Compound & Symmetry & Theory & Result \\
\hline
LiRuZn2 & Fm-3m & DFT-r2SCAN & calculated band gap 0.00 eV \\
TlV3O6(SeO3)2 & P6_3 & r2SCAN+rVV10 & formation energy -1.86 eV/atom \\
K2Cd(N3)4 & C222 & DFT-r2SCAN & volume 17.8 Å³ per atom \\
(HNO3)2(Cl2) & P21/c & r2SCAN+D4 & volume 14.0 Å³ per atom \\